DFT results

PBEsol run on tetragonal Cu1 Ga1 Mg6 O8 (P4/mmm), neutral missing Mg atom (site 1 of 3), 32-atom cell, from the pure elements finished: ΔEf = 4.23 eV
rev-vdW-DF2 run on orthorhombic Ag1 Al2 Mg1 Sr1 (Imm2), neutral Mg antisite on the Sr site, 25-atom cell, from the pure elements (remark: doubtful: it includes the strain energy of another functional's geometry) finished: ΔEf = 1.70 eV